clean Ge(100)-p(2×2) with buckled dimers, Si atom (bonded to H and 3 N) of intact adsorbed SiH(NMe2)3, coverage 0.78 per nm² by PBEsol ΔSCF on r2SCAN+rVV10 geometries (remark: not checked against measurements) → ΔE_B(Si 2p3/2) vs. gas-phase SiH(NMe2)3 Si bonded to H and 3 N 1.13 eV
hydroxylated m-HfO2(-111) with terminal and bridging OH coverages of 2.3 and 2.3 nm⁻², Si atom (in C4H11O3Si; bonded to 3 O, and to 2 O of the surface) of the adsorbed product of the step O-Si(OEt)3* + H2O → O-Si(OH)(OEt)2* + EtOH (earlier: Si(OEt)4 binds at O-H and loses OEt as EtOH), coverage 0.76 per nm² by PBEsol ΔSCF on r2SCAN+rVV10 geometries (remark: not checked against measurements; the product may have lower forms) → core-level Si 2p3/2 binding-energy shift (relative to Si bonded to 4 O in gaseous Si(OEt)4) -0.32 eV